First-principles data

Task: estimate the r2SCAN + transition-state theory with a kT/h prefactor result for a vacant O site near the interface of (001)-oriented monoclinic HfO2 on amorphous SiO2 (2.2 Å into the amorphous SiO2 from interface 1, total charge 0, reaction: among the atoms of Si-Si + NH3, a step that breaks Si-Si and N-H and forms Hf-O, Hf-N, Hf-O, Si-O and Si-H) (remark: one path at one site in one model; a more direct path may be much lower; not checked against measurements).
Answer: log10 of the ZPE-corrected forward rate constant in s⁻¹ at 125 °C 5.2, log10 of the ZPE-corrected forward rate constant in s⁻¹ at 400 °C 8.6, log10 k_−1 (k_−1 in s⁻¹, reverse step, ZPE-corrected) at 125 °C -24.5 and log10 k_−1 (k_−1 in s⁻¹, reverse step, ZPE-corrected) at 400 °C -9.0

Q: What does HISS + transition-state theory with a kT/h prefactor give for a non-defective O atom near the interface of amorphous Al2O3 on SnO(001) (1.5 Å into the amorphous Al2O3 from interface 2, total charge +1, reaction: O-H → H on another O, sought towards the channel's middle) (remark: one path at one site in one model; not checked against measurements)?
A: The log10 of the ZPE-corrected forward rate constant in s⁻¹ at 125 °C is -7.8, the log10 of the ZPE-corrected forward rate constant in s⁻¹ at 400 °C is 0.9, the log10 k_−1 (k_−1 in s⁻¹, reverse step, ZPE-corrected) at 125 °C is -10.1 and the log10 k_−1 (k_−1 in s⁻¹, reverse step, ZPE-corrected) at 400 °C is -0.5.

Task: estimate the RPBE + transition-state theory with a kT/h prefactor result for a Si dangling bond bonded to two Si atoms and one Ge atom near the interface of a HfO2/SiO2 gate stack on strained Si0.75Ge0.25(001), Si0.75Ge0.25 at the in-plane lattice constant of Si (0.4 Å into the Si0.75Ge0.25 from interface 1, the upper (001) face of Si0.75Ge0.25 against SiO2, total charge 0, reaction: Si• + HCl → Si-Cl + H) (remark: one path at one site in one model; the released atom ends up bonded, not free; an end point may not be fully relaxed; not checked against measurements).
Answer: log10 of the ZPE-corrected forward rate constant in s⁻¹ at 125 °C 0.3 and log10 of the ZPE-corrected forward rate constant in s⁻¹ at 400 °C 5.7

Q: What does r2SCAN + transition-state theory with a kT/h prefactor give for a Si dangling bond (backed by two Si and one Ge, a centre of the Pb family) near the interface of SiO2 on Si0.5Ge0.5(001) strained to Si (0.9 Å into the Si0.5Ge0.5 from interface 1, total charge 0, reaction: Si-H + HF → Si-F + H2) (remark: one path at one site in one model; not checked against measurements)?
A: The log10 of the ZPE-corrected forward rate constant in s⁻¹ at 125 °C is -4.7 and the log10 of the ZPE-corrected forward rate constant in s⁻¹ at 400 °C is 2.7.